compound; symmetry; functional; result; measured
Cu3TaTi4; P4/mmm; r²SCAN; "cell parameter a 2.825 Å; c-axis length 15.11 Å; ρ 7.756 g cm⁻³; mean nearest-neighbour (NN) spacing 2.702 Å"; -
zinc-blende InSb; F-43m; GGA-PBEsol; "cell parameter a 6.519 Å; ρ 5.671 g cm⁻³; mean nearest-neighbour (NN) spacing 2.823 Å; mean nearest-neighbour (NN) distance of antimony for a coordination number of 4 2.823 Å"; a = 6.479 Å (zincblende), density 5.77 g/cm³ (300 K)